DFT results

Within PBE0-D3(BJ)//ωB97X-D3(BJ), the gas-phase dissociative ionization e⁻ + TiMe → Ti⁺ + CH3 + 2 e⁻ (remark: not checked against measurements) is found to have a thermochemical threshold at 0 K of 8.90 eV.

the gas-phase dissociative ionization e⁻ + (SiMe2OMe)2O → CH3OSi(CH3)OSi(CH3)2OCH3⁺ (rearranged) + CH3 + 2 e⁻ (parent molecule: 1,3-dimethoxytetramethyldisiloxane) was studied in PBE0-D3(BJ)//ωB97X-D3(BJ) (remark: not checked against measurements), where its thermochemical threshold at 0 K equals 8.70 eV.

Within B2GP-PLYP-D3(BJ)//ωB97X-D3(BJ), the ion-pair process e⁻ + SnCl$_{3}$(O$_{2}$CH)(g) → SnCl$_{3}$⁻(g) + O$_{2}$CH⁺(g, rearranged) + e⁻ (remark: not checked against measurements) is found to have a thermochemical threshold at 0 K of 6.96 eV.

the gas-phase dissociative electron attachment e⁻ + IrCp(N2) → Ir(N2) + Cp⁻ was studied in B2GP-PLYP-D3(BJ)//ωB97X-D3(BJ) (remark: not checked against measurements), where its thermochemical threshold at 0 K equals 1.79 eV.

the gas-phase dissociative ionization e⁻ + IrCl(NH2) → IrCl⁺ + NH2 + 2 e⁻ was studied in ωB97M-V//ωB97X-D3(BJ) (remark: not checked against measurements; a ground state's spin is unsure), where its thermochemical threshold at 0 K equals 12.39 eV.

e + CoCl$_{2}$(C$_{2}$H$_{4}$) → C$_{2}$H$_{4}$ + CoCl$_{2}$+ + 2e (dissociative ionization, gas phase) was studied in ωB97M-V//ωB97X-D3(BJ) (remark: not checked against measurements), where its thermochemical threshold at 0 K equals 11.35 eV.

the gas-phase dissociative electron attachment e⁻ + AlCl(NHMe) → AlCl + NHMe⁻ was studied in ωB97M-V//ωB97X-D3(BJ) (remark: not checked against measurements), where its thermochemical threshold at 0 K equals 1.58 eV.

the ionizing collision of an electron with a free SO$_{3}$ molecule producing SO$_{2}$ + O⁺ + 2e was studied in r2SCAN-D4//ωB97X-D3(BJ) (remark: not checked against measurements), where its thermochemical threshold at 0 K equals 17.42 eV.

the gas-phase dissociative ionization e⁻ + CFCl2I → CFClI⁺ + Cl + 2 e⁻ was studied in r2SCAN-D4//ωB97X-D3(BJ), where its thermochemical threshold at 0 K equals 10.91 eV.

the gas-phase dissociative ionization e⁻ + YEtCl2 → YCl2 + C2H5⁺ + 2 e⁻ was studied in CCSD(T)//ωB97X-D3(BJ) (remark: not checked against measurements), where its thermochemical threshold at 0 K equals 10.91 eV.

the gas-phase dissociative electron attachment e⁻ + tmeda → (CH3)2NCH2CH2⁻ + NMe2 (parent molecule: tetramethylethylenediamine) was studied in B2GP-PLYP-D3(BJ)//ωB97X-D3(BJ) (remark: not checked against measurements), where its thermochemical threshold at 0 K equals 3.05 eV.

Within B2GP-PLYP-D3(BJ)//ωB97X-D3(BJ), the dissociative attachment process e + S(O)H → O + SH⁻ in the gas phase (remark: not checked against measurements) is found to have a thermochemical threshold at 0 K of 1.91 eV.

Within PBE0-D3(BJ)//ωB97X-D3(BJ), the gas-phase dissociative ionization e⁻ + La(tBu)Cl2 → La(tBu)Cl⁺ (rearranged) + Cl + 2 e⁻ (remark: not checked against measurements) is found to have a thermochemical threshold at 0 K of 10.37 eV.

the gas-phase dissociative electron attachment e⁻ + Ti(iPr)Cl3 → Ti(iPr)Cl2 + Cl⁻ was studied in ωB97M-V//ωB97X-D3(BJ) (remark: not checked against measurements), where its thermochemical threshold at 0 K equals 0.54 eV.

Within PBE0-D3(BJ)//ωB97X-D3(BJ), the gas-phase dissociative electron attachment e⁻ + Si(nPr)Cl3 → Si(nPr)Cl2⁻ + Cl (remark: not checked against measurements) is found to have a thermochemical threshold at 0 K of 2.62 eV.

Within CCSD(T)//ωB97X-D3(BJ), the gas-phase dissociative ionization e⁻ + ZrMe2 → ZrMe⁺ + CH3 + 2 e⁻ (remark: not checked against measurements; a ground state's spin is unsure) is found to have a thermochemical threshold at 0 K of 9.12 eV.

Within PBE0-D3(BJ)//ωB97X-D3(BJ), the gas-phase dissociative electron attachment e⁻ + SiBr(OMe)2 → SiBr(OMe) + OCH3⁻ (remark: not checked against measurements) is found to have a thermochemical threshold at 0 K of 1.45 eV.

Within CCSD(T)//ωB97X-D3(BJ), the gas-phase dissociative ionization e⁻ + InH2(NHMe) → InH(NHMe) + H⁺ + 2 e⁻ (remark: not checked against measurements) is found to have a thermochemical threshold at 0 K of 16.67 eV.

the dissociation of an isolated ZrCl$_{2}$Br molecule into ZrClBr and Cl⁻ upon capture of a free electron was studied in B2GP-PLYP-D3(BJ)//ωB97X-D3(BJ) (remark: not checked against measurements), where its thermochemical threshold at 0 K equals 1.77 eV.

Within r2SCAN-D4//ωB97X-D3(BJ), the gas-phase dissociative ionization e⁻ + CaMe → Ca⁺ + CH3 + 2 e⁻ (remark: not checked against measurements) is found to have a thermochemical threshold at 0 K of 7.51 eV.

Within r2SCAN-D4//ωB97X-D3(BJ), the gas-phase dissociative electron attachment e⁻ + BCl(NMe2)2 → BCl(NMe2) + NMe2⁻ (remark: not checked against measurements) is found to have a thermochemical threshold at 0 K of 3.95 eV.

Within B2GP-PLYP-D3(BJ)//ωB97X-D3(BJ), the gas-phase dissociative electron attachment e⁻ + Al(CH2tBu)Cl2 → AlCl2⁻ + CH2tBu (remark: not checked against measurements) is found to have a thermochemical threshold at 0 K of 1.14 eV.

Within r2SCAN-D4//ωB97X-D3(BJ), the gas-phase dissociative ionization e⁻ + Mo(allyl)(CO) → Mo(CO) + allyl⁺ + 2 e⁻ (remark: not checked against measurements; a ground state's spin is unsure) is found to have a thermochemical threshold at 0 K of 11.09 eV.

the gas-phase dissociative ionization e⁻ + BMe(OiPr) → B(OiPr) + CH3⁺ + 2 e⁻ was studied in B2GP-PLYP-D3(BJ)//ωB97X-D3(BJ) (remark: not checked against measurements), where its thermochemical threshold at 0 K equals 12.16 eV.